Calculated properties

amorphous InGaO_x (In/Ga = 2/1), O atom (bonded to 3 In at 2.03 to 2.09 Å), no defects, quench #5
functional: DFT (r2SCAN)
remark: such values missed their lab check; a learned potential made the glass
electric quadrupole coupling constant C_Q of the O-17 nucleus: 5.62 MHz
quadrupolar asymmetry: 0.09

α-Al2O3, W incorporated on the Al sublattice, total magnetic moment 1 μB for q = +2 and 2 μB for q = +1
functional: hybrid DFT (HSE06)
remark: a lower state was found; such barriers missed their lab check, and real ones can be far lower
ΔEb for h⁺ capture (Marcus), initial charge state +1: 0.82 eV

amorphous In2O3, no defects, quench #6
functional: r2SCAN ΔSCF
remark: such values missed their lab check; a learned potential made the glass
avg. O 1s − In 3d BE separation shift (sample minus In2O3 crystal): -0.10 eV

Cl-terminated Si(100)-(2×1) (one Cl per dimer atom), etch step ClF3(g) → ClF (near the surface, with no covalent bond to it) + F (held as an anion, near the surface but with no covalent bond to it) + F (on the site's own Si), with the surface's Si-Si parted (the first reaction of ClF3 near the Si-Si dimer bond of (*Si)2(*SiCl)SiCl), 1.18 nm² surface cell
functional: transition-state theory on RPBE//r2SCAN+rVV10
remark: r2SCAN+rVV10 missed its lab check on barriers; a spin crossing wasn't calculated; another bond may react more easily; the path was followed in a higher electronic state
base-10 logarithm of the reaction rate in s⁻¹ per unoccupied site, starting from the gaseous reactant at 1 Torr and 25 °C: -12.3
base-10 logarithm of the reaction rate in s⁻¹ per unoccupied site, starting from the gaseous reactant at 1 Torr and 250 °C: -6.3
base-10 logarithm of the reaction rate in s⁻¹ per unoccupied site, starting from the gaseous reactant at 1 Torr and 600 °C: -3.0

amorphous Si3N4 surface terminated with 4.3 NH2 and 4.3 NH per nm², etch step (*N)3SiF + HF(g) → (*N)2SiF2 + *NH (HF breaking the Si-N back bond, with a neighbouring group of the surface as the proton's relay), 1.16 nm² slab cell, reaction at the Si with starting bonds of 1.60 Å to F and 1.73, 1.76 and 1.78 Å to N, of which the 1.78 Å one is cleaved
functional: r2SCAN+rVV10
remark: its edge-sharing tetrahedra may be unusually reactive; one patch of a glass that a learned potential made; one site of one small amorphous model; the surface is metastable, as it has a lower form
outward supercell dipole with surface-bound products minus that of the starting surface: -0.06 e Å

diamond-cubic Ge in Fd-3m, no. 227, Ga–vacancy complex (Ga_Ge–Va_Ge), at the measured lattice, charge -2, spin 1/2, about Cs symmetry, nucleus: Ge with 4 Ge at 2.45 to 2.48 Å, 4.29 Å from the atom with the most spin, mean of 2 alike
functional: hybrid DFT (HSE06)
remark: probably depends on the cell's size; sensitive to the k-mesh; the isotropic part lacks core polarization
principal HFCC A(⁷³Ge), smallest in magnitude: -3.10 MHz
intermediate-magnitude principal value of the ⁷³Ge hyperfine tensor: -3.20 MHz
principal component of A(⁷³Ge) with the largest absolute value: -6.92 MHz

free-standing (111) slab of polar orthorhombic (Pca21) ZrO2 with 5 cation layers, [001] polar axis, nitrogen replacing surface oxygen, 1 × (2 N for 3 O) per face per 46 Å²
functional: r2SCAN+rVV10
remark: the same calculation in HSE06 missed its lab check; the k-mesh can miss a band edge
ionisation energy I from bulk Ev at the surface with positive bound charge: 5.98 eV

amorphous InGaO_x (In/Ga = 3/1), H atom (neighbours In at 1.89 Å (which has 5 O), In at 1.97 Å (4 O); nearest O at 2.87 and 2.93 Å) at an O vacancy holding one H (charge +1; as H on metal; the missing O was bonded to 3 In and 1 Ga; nearest metals In at 2.1 Å, In at 2.1 Å, Ga at 2.4 Å, In at 2.6 Å and In at 3.6 Å)
functional: DFT (r2SCAN)
remark: such values missed their lab check, which had only other elements; a learned potential made the glass
²H NMR quadrupolar coupling parameter C_Q: 0.057 MHz
quadrupolar asymmetry: 0.23

wurtzite AlN in P63mc, Ge on Al's site next to Si on Al's site, charge -1, spin 1/2, about Cs symmetry, nucleus: Si with 4 N at 1.68 to 1.81 Å, part of the defect, 3.47 Å from the atom with the most spin
functional: hybrid DFT (HSE06)
remark: this charge is never the stable one
spin density integrated over the atom's Voronoi cell: 0.009 electrons
atomic p spin population ρp (PAW sphere): 0.002 electrons
atomic d spin population ρd (PAW sphere): 0.003 electrons

elementary step CH3CH2CH3* + * → CH3CH2CH2* + H* on Ni2Al3(10-11) with Al termination
functional: optB88-vdW//rev-vdW-DF2
remark: the same calculation in rev-vdW-DF2 missed its lab check
forward barrier Ea,fwd, referenced to the adsorbed reactant: 1.14 eV
ETS − E(gas-phase reactant): 0.78 eV

amorphous GaZnO_x (Ga/Zn = 1/2), O atom (bonded to 1 Ga and 2 Zn; 2.64 Å from the defect) at an O vacancy holding two H (charge +2; as one H on metal and a hydroxyl; the missing O was bonded to 1 Ga and 3 Zn; nearest metals Ga at 1.7 Å, Zn at 2.3 Å, Zn at 2.8 Å, Zn at 3.0 Å and Zn at 3.4 Å)
functional: DFT (r2SCAN)
remark: not checked against measurements; a learned potential made the glass; without the cell's charged background, about 0.2 eV higher per unit of positive charge; with the core hole its sign may differ
ΔEB(O 1s, initial state) with respect to the pristine-film O average: -0.10 eV
O 1s binding energy shift in the initial-state approximation, relative to the same atom without the defect: 0.01 eV

the aqueous cleavage of the Si-O bond of Si(OH)2F-OH by F⁻ with NH4⁺, 3 further explicit waters, etchant at 1 mol/L, its parts already together, associative path
functional: ωB97M-V/C-PCM//B3LYP-D4
remark: this method missed its lab check
ΔGRC relative to isolated reactants (T = 25 °C): -1.4 kJ mol⁻¹
G(TS1) − G(separated reactants) for Si–F formation at 25 °C: 21.0 kJ mol⁻¹
ΔG(INT1, adduct) at 25 °C relative to separated reactants: -5.2 kJ mol⁻¹
Gibbs free energy of TS3 (Si-O bond cleavage and H transfer) relative to the separated reactants at 25 °C: 40.9 kJ mol⁻¹
ΔG of the product complex vs. separated reactants (25 °C): 9.8 kJ mol⁻¹